HSE06 on r2SCAN geometries run on AlN [P63mc], I1 stacking fault on (0001), under 2% compressive biaxial strain in the plane, repeated every 48 Å (remark: not checked against measurements) finished: calculated band gap narrowing = 0.311 eV, valence band edge relative to the perfect crystal's = 0.059 eV, conduction band edge relative to the perfect crystal's = -0.252 eV, calculated band gap without the fault = 5.986 eV
r²SCAN run on cubic ZnTe [No. 216], (111) ESF, periodic images 57 Å apart (remark: not checked against measurements; a shift away from the gap comes only from the repetition) finished: calculated band gap narrowing = 0.000 eV, valence band edge relative to the perfect crystal's = 0.008 eV, conduction band edge relative to the perfect crystal's = 0.008 eV
r²SCAN run on cubic PbS [No. 225], coherent (111) twin boundary with anions at the boundary plane, periodic images 31 Å apart (remark: not checked against measurements) finished: calculated band gap narrowing = 0.056 eV, valence band edge relative to the perfect crystal's = 0.030 eV, conduction band edge relative to the perfect crystal's = -0.027 eV
TASK on r2SCAN geometries run on hexagonal GaN [No. 186], (0001) intrinsic stacking fault with ...ABABCBCB... stacking, 2% biaxial compressive strain in the plane, periodic repeat of 50 Å (remark: not checked against measurements) finished: calculated band gap narrowing = 0.022 eV, valence band edge relative to the perfect crystal's = 0.009 eV, conduction band edge relative to the perfect crystal's = -0.013 eV
HSE06 on r2SCAN geometries run on cubic ZnSe [No. 216], (111) coherent twin boundary, rotation-type twin, compressed by 3% perpendicular to the fault plane, constant-stress enthalpy including the work term, boundary-to-boundary separation 35 Å (remark: not checked against measurements; a shift away from the gap comes only from the repetition) finished: calculated band gap narrowing = -0.014 eV, valence band edge relative to the perfect crystal's = -0.006 eV, conduction band edge relative to the perfect crystal's = 0.008 eV
HSE06 on r2SCAN geometries run on cubic ZnS [No. 216], (111) coherent twin boundary, periodic rotation twins 34 Å apart, stretched equally by 2% along both in-plane directions (remark: not checked against measurements; a shift away from the gap comes only from the repetition) finished: calculated band gap narrowing = -0.015 eV, valence band edge relative to the perfect crystal's = -0.005 eV, conduction band edge relative to the perfect crystal's = 0.010 eV
TASK on r2SCAN geometries run on hexagonal GaP [No. 186], twin-like I3 (T2) stacking fault on (0001) planes, periodic images 51 Å apart (remark: not checked against measurements; a shift away from the gap comes only from the repetition) finished: calculated band gap narrowing = 0.028 eV, valence band edge relative to the perfect crystal's = -0.008 eV, conduction band edge relative to the perfect crystal's = -0.036 eV
r²SCAN run on cubic AlAs [No. 216], APB on (110), offset in-plane from the ideal structure, fixed normal stress giving 3% compression along the normal, incl. work against it, fault separation d = 30 Å (remark: not checked against measurements) finished: calculated band gap narrowing = 0.526 eV, valence band edge relative to the perfect crystal's = 0.446 eV, conduction band edge relative to the perfect crystal's = -0.080 eV
TASK on r2SCAN geometries run on CdTe [F-43m], intrinsic stacking fault on (111), under 3% tensile strain along the plane's normal, counting the work against that constant stress, repeated every 43 Å (remark: not checked against measurements; a shift away from the gap comes only from the repetition) finished: calculated band gap narrowing = -0.005 eV, valence band edge relative to the perfect crystal's = 0.002 eV, conduction band edge relative to the perfect crystal's = 0.007 eV
TASK on r2SCAN geometries run on hexagonal ZnO [No. 186], (0001) I2 intrinsic stacking fault, 3% out-of-plane tensile strain, with work against the resulting constant stress counted in the energy, periodic array with 48 Å spacing (remark: not checked against measurements) finished: calculated band gap narrowing = 0.050 eV, valence band edge relative to the perfect crystal's = 0.026 eV, conduction band edge relative to the perfect crystal's = -0.024 eV
r²SCAN run on GaAs [F-43m], coherent twin boundary on (111), a rotation twin, repeated every 36 Å (remark: not checked against measurements; a shift away from the gap comes only from the repetition) finished: calculated band gap narrowing = 0.003 eV, valence band edge relative to the perfect crystal's = 0.012 eV, conduction band edge relative to the perfect crystal's = 0.008 eV
HSE06 on r2SCAN geometries run on hexagonal SiC [No. 186], (2,3) SF on the (0001) plane, 6H polytype, Zhdanov symbol read towards the Si-terminated face, fault-fault separation of 43 Å finished: calculated band gap narrowing = 0.026 eV, valence band edge relative to the perfect crystal's = 0.004 eV, conduction band edge relative to the perfect crystal's = -0.022 eV, calculated band gap without the fault = 2.913 eV
r²SCAN run on cubic AlSb [No. 216], intrinsic SF on (111), periodic images 50 Å apart (remark: not checked against measurements) finished: calculated band gap narrowing = 0.031 eV, valence band edge relative to the perfect crystal's = 0.026 eV, conduction band edge relative to the perfect crystal's = -0.005 eV
TASK on r2SCAN geometries run on hexagonal Si [No. 194], cubic stacking inclusion, four layers thick, on (0001), two interfaces together, periodic repeat of 57 Å (remark: not checked against measurements; a shift away from the gap comes only from the repetition) finished: calculated band gap narrowing = -0.028 eV, valence band edge relative to the perfect crystal's = -0.024 eV, conduction band edge relative to the perfect crystal's = 0.003 eV
HSE06 on r2SCAN geometries run on cubic InSb [No. 216], (111) coherent twin boundary, rotational twin, 2% biaxial compressive strain in-plane, periodic images 34 Å apart (remark: not checked against measurements; a shift away from the gap comes only from the repetition) finished: calculated band gap narrowing = -0.002 eV, valence band edge relative to the perfect crystal's = 0.007 eV, conduction band edge relative to the perfect crystal's = 0.008 eV
r²SCAN run on Ge [Fd-3m], inclusion of four hexagonally stacked layers on (111), both faces together, repeated every 53 Å (remark: not checked against measurements) finished: calculated band gap narrowing = 0.166 eV, valence band edge relative to the perfect crystal's = 0.091 eV, conduction band edge relative to the perfect crystal's = -0.075 eV